First-principles data

We ran r2SCAN ΔSCF on r2SCAN+rVV10 geometries on a C atom (in C3H9Si; bonded to 3 H and Si; one of 3 alike) of the adsorbed product of the step O-H* + SiMe3(NMe2) → O-SiMe3* + HNMe2 on amorphous Al2O3 with 7.2 OH per nm² (coverage 0.90 per nm²) (remark: not checked against measurements; one small patch, and a learned potential made the glass; the surface is metastable, as it has a lower form; the product may have lower forms) and found that its C 1s binding energy shift vs. C bound to 3 H and Si in gas-phase DMATMS is -1.05 eV, its initial-state C 1s binding-energy shift vs. C bound to 3 H and Si in gas-phase (dimethylamino)trimethylsilane (DMATMS) is -0.27 eV and its core-hole screening contribution to the C 1s BE shift with respect to C bonded to 3 H and one Si in the free Me3SiNMe2 molecule is -0.78 eV. We ran HSE06 on an O-vacancy defect near the SiO$_{2}$/Si(001) interface, structure 2 (2.5 Å into a-SiO$_{2}$ from interface 1, 2 Si neighbors (E$_{F}$ = E$_{VBM}$ of Si, μ set by O$_{2}$ molecules)) (remark: one site in one model; not checked against measurements) and found that its formation energy for a defect charge of +2 is 8.37 eV, its formation energy for a defect charge of +1 is 7.94 eV and its formation energy for a defect charge of 0 is 5.86 eV. When a Ga atom (bonded to 4 O; 2.89 Å from the defect) at an O vacancy holding two H (charge +2; as one H on metal and a hydroxyl; the missing O was bonded to 2 In, 1 Ga and 1 Zn; nearest metals In at 2.0 Å, Zn at 2.1 Å, Ga at 2.3 Å, In at 2.8 Å and Zn at 3.2 Å) in amorphous form of InGaZnO$_{4}$ is calculated with HSE06 on r2SCAN geometries (remark: such values missed their lab check; a learned potential made the glass), the ⁷¹Ga quadrupolar coupling constant C_Q is -14.5 MHz. We ran r2SCAN on a freestanding 0.72-nm-thick (0001)-oriented thin film of tantalum nitride (TaN) (P$\bar{6}$m2) (thickness 5 atomic layers, two Ta-terminated surfaces, plus an ordered top-side O adlayer, areal density 6.7 at./nm²) (remark: this method missed its lab check on elements' work functions) and found that its (Φ$_{top}$ + Φ$_{bottom}$)/2 is 5.21 eV. We ran PBEsol on the band of the bend of OH bonded to Hf (one mode per cell) at the reacting site after the step (O)2HfCl2* + H2O → (O)2HfCl(OH)* + HCl (earlier: HfCl4 binds at O-H and loses Cl as HCl, then the grafted group loses Cl as HCl to another O-H) on hydroxylated monoclinic HfO$_{2}$($\bar{1}$11) with terminal and bridging OH densities of 2.3 and 2.3 nm⁻² respectively (supercell cross-section 1.3 nm²) (remark: not checked against measurements; the product may have lower forms) and found that its I$_{IR}$ per cell (E ⊥ surface) is 14 km/mol. We ran ωB97X-D3(BJ) on gaseous InFI2⁻ (doublet, anion of: fluorodiiodoindium) and found that its In Hirshfeld charge is 0.21 e, its F Hirshfeld charge is -0.44 e, its q$_{Hirshfeld}$ per I atom is -0.38 e, its spin population (Hirshfeld) of the indium atom is 0.63, its spin population (Hirshfeld) of the fluorine atom is 0.06 and its Hirshfeld ρ$_{s}$ per I atom is 0.15. When an interstitial K in 42% H a-SiC:H (ε$_{F}$ = E$_{g}$/2, referenced to the VBM) is calculated with HSE06 on r2SCAN geometries (remark: not checked against measurements; the glass is a bond-switching model), the minimum-energy charge state q is 1 e. When gaseous BMe2(AsH3) (name: (arsine)dimethylboron) is calculated with CCSD(T)//ωB97X-D3(BJ) (remark: not checked against measurements), the vertical electron detachment energy of the rearranged anion is 3.23 eV. We ran HSE06 ΔSCF on an Al atom (bonded to 4 O at 1.76 to 1.91 Å and 1 F at 2.02 Å; bonded to the added F; 2.0 Å into the amorphous Al2O3 from the interface) at an O vacancy with added F (charge +1; 0.3 Å into the amorphous Al2O3 from the interface) in a stack of amorphous SiO$_{2}$ capped with amorphous Al$_{2}$O$_{3}$ (remark: atoms' shifts narrowly missed their lab check; one small model of the interface; includes a wider rearrangement of the stack; the frozen core made Al's shifts 12% off in test molecules) and found that its XPS binding-energy shift of Al 2p from the same atom's defect-free value is 1.69 eV. When an added Ca atom in a-Ta$_{2}$O$_{5}$ (in the +2 charge state, mean over the most stable site of each cell) is calculated with r2SCAN (remark: a learned potential made the glass), the Q$_{B}$(Ca) is 1.66 e and the M$_{tot}$ is 0 μ_B. We ran PBE0-D3(BJ) on the gas-phase reaction In(NH2) → In + NH2 and found that its reactant In-N distance to the leaving group is 2.075 Å, its total Wiberg-Mayer bond index to the leaving ligand is 1.01, its relaxed force constant of the cleaved bond, before cleavage is 231 N/m, its total Bader charge of the departing ligand in the reactant complex is -0.62 e and its electronic bond dissociation energy without fragment relaxation is 315 kJ/mol. When the gas-phase fragmentation of Ag(C$_{2}$H$_{4}$) into atomic silver and C$_{2}$H$_{4}$ is calculated with PBE0-D3(BJ)//ωB97X-D3(BJ) (remark: not checked against measurements), the BDE(0 K) is 0.10 eV.